r²SCAN predicts that RbN₃ (#123) (+1.5% biaxial strain parallel to (100)) (remark: doubtful) has an ε_⊥ (normal to the (100) plane) of -0.871 %.